First-principles data

When As substituting for S (next to 1 Cd and 3 Mg) in MgCdS2 [R3m] (1 in 14) is calculated with SCAN (remark: doubtful: it includes the strain energy of another functional's geometry), the substitution energy is 3.37 eV.
When a substitutional titanium impurity at the tungsten site (Ti_{W}) in hexagonal MoN3W2 [P-6m2] (1 in 8) is calculated with MACE-MPA-0 (machine-learned potential), the substitution energy is -2.74 eV.
When a substitutional oxygen impurity at the nitrogen site (O_{N}) (next to 2 Ti and 4 Zr) in tetragonal N2TiZr [P4/mmm] (1 in 16) is calculated with MACE-MPA-0 (machine-learned potential), the substitution energy is -1.74 eV.
We ran PET-OMat-S (machine-learned potential) on Sb substituting for Pb in PbSn2SSe2 [P3m1] (1 in 4) and found that its substitution energy is 1.00 eV.
When a substitutional antimony impurity at the bismuth site (Sb_{Bi}) (next to 2 Li and 9 Na) in hexagonal Bi2Li3Na3 [P-6m2] (1 in 6) is calculated with PET-OMat-S+D3(BJ) (machine-learned potential), the substitution energy is -0.37 eV.
When a substitutional phosphorus impurity at the carbon site (P_{C}) in tetragonal CGe2Si3 [I-4m2] (1 in 5) is calculated with GGA-PBEsol, the substitution energy is -2.16 eV.
We ran GGA-PBE on a substitutional silicon impurity at the aluminum site (Si_{Al}) in hexagonal AlC2Ta3 [P63/mmc] (1 in 8) (remark: doubtful: it includes the strain energy of another functional's geometry) and found that its substitution energy is 0.40 eV.
We ran AM05 on a substitutional tantalum impurity at the titanium site (Ta_{Ti}) in hexagonal CuNa2S4Ti [P-6m2] (1 in 4) (remark: doubtful: it includes the strain energy of another functional's geometry) and found that its substitution energy is 0.71 eV.
We ran PET-MAD-S 1.6 (machine-learned potential) on a substitutional tellurium impurity at the sulfur site (Te_{S}) (site 2 of 4) in hexagonal NbS8SnW2 [P-6m2] (1 in 24) (remark: doubtful: it includes the strain energy of another functional's geometry) and found that its substitution energy is 1.18 eV.
When a substitutional titanium impurity at the zirconium site (Ti_{Zr}) in monoclinic hafnium zirconate (HfZrO4) [Pc] (1 in 4) is calculated with r²SCAN, the substitution energy is 1.66 eV.
When a substitutional bromine impurity at the selenium site (Br_{Se}) in trigonal CdSSeZn [P3m1] (1 in 9) is calculated with PBEsol+D3(BJ) (remark: doubtful: it includes the strain energy of another functional's geometry), the substitution energy is 0.47 eV.
We ran r²SCAN on a substitutional cadmium impurity at the mercury site (Cd_{Hg}) in tetragonal Br4Cu2Hg [I-42m] (1 in 5) and found that its substitution energy is -1.34 eV.